First-principles data

compound & symmetry & theory & result \\
\hline
BiLa4SbTe2 & #10 & r²SCAN+rVV10 & Fermi-level DOS projected onto La 5d orbitals (per eV per La atom) 0.66; Fermi-level DOS projected onto La 4f orbitals (per eV per La atom) 0.13; Fermi-level DOS projected onto Bi 6s orbitals (per eV per Bi atom) 0.002; Fermi-level DOS projected onto Bi 6p orbitals (per eV per Bi atom) 0.094; Fermi-level DOS projected onto Sb 5s orbitals (per eV per Sb atom) 0.002; Fermi-level DOS projected onto Sb 5p orbitals (per eV per Sb atom) 0.078 \\
AuNb4C2S & #187 & DFT (r2SCAN) & width of the energy range where the principal components of Re ε differ in sign 0.00 eV; average interband ε₂ between 800 and 2500 nm 55 \\
Y3Au2Ga7 intermetallic & #65 & DFT (r2SCAN) & worst-axis ρ_0λ 37.1 ×10⁻¹⁶ Ω m² \\
nchwaningite (Mn2SiO3(OH)2·H2O) & - & r²SCAN+U+rVV10 & ⟨V_Bader⟩(Mn) 10.1 Å3; ⟨V_Bader⟩(H) 1.8 Å3; ⟨V_Bader⟩(Si) 2.8 Å3; ⟨V_Bader⟩(O) 15.1 Å3 \\
TlCaZrF7 (thallium calcium zirconium fluoride) & #63 & DFT (r2SCAN) & ⟨V_Bader⟩(Tl) 31.4 Å3; ⟨V_Bader⟩(Ca) 11.3 Å3; ⟨V_Bader⟩(Zr) 9.5 Å3; ⟨V_Bader⟩(F) 15.6 Å3 \\
MoK2O3S & #12 & DFT (r2SCAN) & B/G 3.55; longitudinal acoustic velocity 3.48 km s⁻¹; speed of sound (transverse waves) 1.58 km s⁻¹; average sound velocity 1.78 km s⁻¹; Debye temperature 193 K; minimum lattice thermal conductivity κ_min 0.49 W/(m·K) \\
Ba2Rh3PdBi4 intermetallic & #115 & r²SCAN+rVV10 & modulus of the palladium nuclear quadrupole coupling e²Qq/h 66.2 MHz; maximum palladium nuclear quadrupole resonance (NQR) frequency 19.9 MHz \\
Fe2TaGe (iron tantalum germanide) & #225 & DFT (r2SCAN) & intensity reflection coefficient at 450 nm 47 %; intensity reflection coefficient at 550 nm 49 %; intensity reflection coefficient at 633 nm 49 %; intensity reflection coefficient at 650 nm 49 % \\